ordered TlBr0.8I0.2(100) [C2/m, monoclinic], 13.5 Å slab / HSE06 / mean distance to the nearest neighbour 3.186 Å / distance between the film's outermost nuclei 12.20 Å / shortest distance between two atoms 3.061 Å
Ga4TeSe2S [Pm] / r²SCAN+D3(BJ) / mean distance to the nearest neighbour 2.428 Å / lattice constant a 6.540 Å / lattice constant b 3.797 Å / lattice constant c 8.492 Å / β of the conventional cell 104.9 ° / mean distance from Ga to its 4 nearest neighbours 2.466 Å
V2O3(001) [C2/m, monoclinic], 12.9 Å slab / r2SCAN / mean distance to the nearest neighbour 1.920 Å / distance between the film's outermost nuclei 11.02 Å / shortest distance between two atoms 1.856 Å
CoPt2O6(10-10) [P-31m, trigonal], 13.2 Å slab / r2SCAN / mean distance to the nearest neighbour 1.956 Å / distance between the film's outermost nuclei 11.81 Å / shortest distance between two atoms 1.895 Å
NbWS2Se2 [C2/m, monoclinic], 2D form, number of layers: 2 / r²SCAN+D3(BJ) / mean distance to the nearest neighbour 2.457 Å / height between the outermost atoms 9.748 Å / mean spacing of the layers 6.379 Å
MgV5Ru6(001) [Immm, orthorhombic], 6.3 Å slab / r2SCAN / mean distance to the nearest neighbour 2.544 Å / distance between the film's outermost nuclei 4.286 Å / shortest distance between two atoms 2.507 Å
Heusler HoCu2In(110), 9.2 Å slab / PBEsol / mean distance to the nearest neighbour 2.731 Å / distance between the film's outermost nuclei 7.811 Å / shortest distance between two atoms 2.701 Å
PtPdZn4, (100) thin film, slab thickness of about 8 Å, indexed in the ordered cell, Zn atoms nearest the surface replaced with Ag / PBEsol / mean distance to the nearest neighbour 2.648 Å / height between the outermost atoms 7.063 Å / distance from a replaced site to the nearest atom of the rest of the film 2.782 Å
ZnIn2S4 [R3m], sheet, 2 layers / r²SCAN+D3(BJ) / mean distance to the nearest neighbour 2.420 Å / height between the outermost atoms 21.87 Å / mean spacing of the layers 12.45 Å
MgSn2O3 [Pmmn], sheet, 1 layer / HSE06+D3 / mean distance to the nearest neighbour 2.038 Å / height between the outermost atoms 2.757 Å / lattice constant a 3.694 Å / lattice constant b 11.51 Å
Sn3PtS8 [R-3m, rhombohedral], 2D form, number of layers: 2 / HSE06+D3 / mean distance to the nearest neighbour 2.454 Å / height between the outermost atoms 8.998 Å / mean spacing of the layers 6.048 Å
AuCu2Zn(100) [I4/mmm, tetragonal], 7.5 Å slab / r2SCAN / mean distance to the nearest neighbour 2.601 Å / distance between the film's outermost nuclei 5.693 Å / shortest distance between two atoms 2.567 Å
UHg2(10-10) [P6/mmm, hexagonal], 17.6 Å slab / PBEsol / mean distance to the nearest neighbour 2.942 Å / distance between the film's outermost nuclei 16.36 Å / shortest distance between two atoms 2.929 Å
Pd2In(110) [C2/m, monoclinic], 14.7 Å slab / r2SCAN / mean distance to the nearest neighbour 2.718 Å / distance between the film's outermost nuclei 13.59 Å / shortest distance between two atoms 2.629 Å
ScCoGe(10-10) [P-62m, hexagonal], 5.5 Å slab / PBEsol / mean distance to the nearest neighbour 2.486 Å / distance between the film's outermost nuclei 4.535 Å / shortest distance between two atoms 2.392 Å
OsSbTe [P21/c], (100) surface, 12.1 Å film / r2SCAN / mean distance to the nearest neighbour 2.587 Å / distance between the film's outermost nuclei 10.19 Å / shortest distance between two atoms 2.519 Å